amorphous multicomponent oxide with In, Ga and Zn cations in a mole ratio of 1:3:6, H atom (neighbours Zn at 1.62 Å (which has 3 O), Zn at 1.69 Å (3 O); nearest O at 2.41 and 2.56 Å) at an O vacancy with one H 2.9 Å away (charge -1; as H on metal; the missing O was bonded to 1 Ga and 2 Zn; the metals nearest to the vacant site are Ga at 1.5 Å, Zn at 1.7 Å, Zn at 1.8 Å, Zn at 2.7 Å and Ga at 3.3 Å) by DFT (r2SCAN) (remark: such values missed their lab check, which had only other elements; a learned potential made the glass; metals trap two of the electrons, and in HSE06 such forms are almost never as stable as charge +1) => NQCC C_Q for ²H 0.076 MHz, quadrupole asymmetry parameter η 0.28
gallium zinc oxide (amorphous, 1 Ga per 5 Zn), H atom (of a hydroxyl; nearest O at 0.975 and 2.21 Å; its O has Zn at 2.02 Å (which has 4 O), Zn at 2.06 Å (5 O), Zn at 2.06 Å (4 O)) at interstitial H (charge +1; as a hydroxyl; nearest metals Zn at 2.4 Å, Zn at 2.4 Å, Zn at 2.5 Å, Zn at 2.6 Å and Zn at 2.8 Å) by DFT (r2SCAN) (remark: such values missed their lab check, which had only other elements; a learned potential made the glass; includes a lasting rearrangement of the glass) => NQCC C_Q for ²H 0.272 MHz, quadrupole asymmetry parameter η 0.02
amorphous In-Zn oxide (In:Zn = 1:1), H atom (neighbours Zn at 1.62 Å (which has 3 O), In at 2.12 Å (5 O), Zn at 2.21 Å (4 O); nearest O at 2.63 and 2.70 Å) at an O vacancy holding two H (charge 0; as two H on metals; the missing O was bonded to 2 In and 2 Zn; nearest metals Zn at 2.0 Å, In at 2.1 Å, Zn at 2.5 Å, In at 2.7 Å and In at 3.4 Å) by LAK on r2SCAN geometries (remark: such values missed their lab check, which had only other elements; a learned potential made the glass; the structure isn't a minimum in HSE06) => NQCC C_Q for ²H 0.057 MHz, quadrupole asymmetry parameter η 0.12
gallium zinc oxide (amorphous, 1 Ga per 2 Zn), H atom (neighbours Ga at 1.54 Å (which has 3 O); nearest O at 2.68 and 2.71 Å) at an O vacancy holding one H (charge -1; as H on metal; the missing O was bonded to 1 Ga and 3 Zn; nearest metals Zn at 1.8 Å, Zn at 1.9 Å, Zn at 1.9 Å, Ga at 2.3 Å and Zn at 3.2 Å) by HSE06 on r2SCAN geometries (remark: such values missed their lab check, which had only other elements; a learned potential made the glass; metals trap two of the electrons, and in HSE06 such forms are almost never as stable as charge +1) => NQCC C_Q for ²H 0.081 MHz, quadrupole asymmetry parameter η 0.04
gallium zinc oxide (amorphous, 1 Ga per 1 Zn), H atom (neighbours Ga at 1.56 Å (which has 3 O), Ga at 1.99 Å (3 O); nearest O at 2.52 and 2.61 Å) at an O vacancy holding one H (charge -1; as H on metal; the missing O was bonded to 2 Ga and 1 Zn; nearest metals Ga at 1.7 Å, Ga at 2.0 Å, Zn at 2.2 Å, Ga at 3.6 Å and Ga at 3.6 Å) by HSE06 on r2SCAN geometries (remark: such values missed their lab check, which had only other elements; a learned potential made the glass; metals trap two of the electrons) => NQCC C_Q for ²H 0.079 MHz, quadrupole asymmetry parameter η 0.20
indium gallium oxide (amorphous, 1 In per 2 Ga), H atom (neighbours Ga at 1.53 Å (which has 3 O); nearest O at 2.35 and 2.37 Å) at an O vacancy holding two H (charge +2; as one H on metal and a hydroxyl; the missing O was bonded to 2 In and 1 Ga; nearest metals Ga at 1.9 Å, In at 2.3 Å, In at 2.4 Å, In at 3.4 Å and Ga at 3.5 Å) by HSE06 on r2SCAN geometries (remark: such values missed their lab check, which had only other elements; a learned potential made the glass; includes a lasting rearrangement of the glass) => NQCC C_Q for ²H 0.083 MHz, quadrupole asymmetry parameter η 0.08
low-density a-InGaZnO₄ model with ρ = 5.24 g·cm⁻³, H atom (of a hydroxyl; nearest O at 0.968 and 2.22 Å; its O has Ga at 1.94 Å (which has 5 O), In at 2.31 Å (6 O)) at interstitial H (charge +1; as a hydroxyl; nearest metals Ga at 2.4 Å, Ga at 2.6 Å, In at 2.8 Å, In at 3.1 Å and Zn at 3.3 Å) by HSE06 on r2SCAN geometries (remark: such values missed their lab check, which had only other elements; a learned potential made the glass; includes a lasting rearrangement of the glass) => NQCC C_Q for ²H 0.296 MHz, quadrupole asymmetry parameter η 0.06
amorphous multicomponent oxide with In, Ga and Zn cations in a mole ratio of 2:1:3, H atom (of a hydroxyl; nearest O at 0.980 and 2.34 Å; its O has Zn at 2.00 Å (which has 4 O), In at 2.14 Å (5 O), In at 2.15 Å (5 O); H at 1.58 Å) at an O vacancy with two H 3.6 and 3.9 Å away (charge +2; as one H on metal and a hydroxyl; the missing O was bonded to 1 In and 3 Zn; the metals nearest to the vacant site are Zn at 1.7 Å, Zn at 2.2 Å, Zn at 2.2 Å, In at 2.5 Å and Zn at 3.0 Å) by DFT (r2SCAN) (remark: such values missed their lab check, which had only other elements; a learned potential made the glass) => NQCC C_Q for ²H 0.249 MHz, quadrupole asymmetry parameter η 0.05